First-principles data

Calculations on the reaction SiH3(g) + H* → SiH4(g) (abstraction by a radical) at a surface Si atom on hydrogen-covered silicon (001) 2×1 surface (2.36 nm² slab cell) with transition-state theory on HSE06-D3(BJ)//r²SCAN+rVV10 (remark: r2SCAN+rVV10 missed its lab check on barriers; a barrierless path may exist) yield a log10 of the reaction rate per free site in s⁻¹ from the gas at 1 Torr and 800 °C of 4.7 and a log10 of the reaction rate per free site in s⁻¹ from the gas at 1 Torr and 1000 °C of 4.7.
Calculations on the etch step (*NH)(*O)2SiF + HF(g) → (*O)2SiF2···*NH2 (HF adding across the Si-N back bond; NH in place of one of the site's O neighbours) on silanol-terminated alpha-cristobalite SiO2 (101) surface, 4.9 OH nm⁻², all single silanols (lateral cell area of 1.63 nm²) with transition-state theory on HSE06-D3(BJ)//r²SCAN+rVV10 (remark: r2SCAN+rVV10 missed its lab check on barriers) yield a log10 of the reaction rate per free site (s⁻¹) from the gas at 1 Torr and 25 °C of -8.3, a log10 of the reaction rate per free site (s⁻¹) from the gas at 1 Torr and 250 °C of -3.8, a log10 of the reaction rate per free site (s⁻¹) from the gas at 1 Torr and 600 °C of -1.3, a log10 of the surface reaction rate constant in s⁻¹ at 25 °C, from the adsorbed state of -5.0, a log10 of the surface reaction rate constant in s⁻¹ at 250 °C, from the adsorbed state of 2.4 and a log10 of the surface reaction rate constant in s⁻¹ at 600 °C, from the adsorbed state of 6.4.